First-principles data

## Li2V7S8 (space group P-3m1)
DFT (r2SCAN) results
maximum local magnetic moment: 2.30 μ_B
net magnetization: 0.00 T
energy advantage of parallel spin alignment over the best alternative arrangement: -297 meV per magnetic atom

## Fe2CoPd2 (space group I4/mmm, No. 139)
DFT (r2SCAN) results
maximum local magnetic moment: 3.25 μ_B
net magnetization: 1.55 T
absolute value of the spin polarization at EF: 56 %
energy advantage of parallel spin alignment over the best alternative arrangement: 7 meV per magnetic atom